Calculated properties

Compound	System	Method	Remark	Initial-state O 1s binding-energy shift (relative to its element's mean in the defect-free film) [eV]	Initial-state O 1s binding-energy shift (relative to the same atom without the defect) [eV]
InGaZnO4 (amorphous, low density, 4.75 g/cm³)	O atom (bonded to 2 In and 1 Zn; 3.50 Å from the defect) at an O vacancy holding two H (charge +2; as one H on metal and a hydroxyl; the missing O was bonded to 1 In and 3 Zn; nearest metals Zn at 1.9 Å, In at 1.9 Å, Zn at 2.0 Å, Zn at 3.1 Å and Zn at 3.2 Å)	r²SCAN	not checked against measurements; a learned potential made the glass; without the cell's charged background, about 0.2 eV higher per unit of positive charge; with the core hole its sign may differ	-0.10	0.18